{"compound": "BaHCl", "system": "(100)-oriented film, around 9 Å in thickness", "method": "PBE+D3", "computed band gap Eg [eV]": 3.60}
{"compound": "1T-TiS2", "space_group": "P-3m1", "system": "Sb substituting for S, under +1.5% of biaxial strain in the (0001) plane, 1 in 18", "method": "DFT (PBE)", "remark": "doubtful: it includes the strain energy of another functional's geometry", "substitutional energy [eV]": 1.94}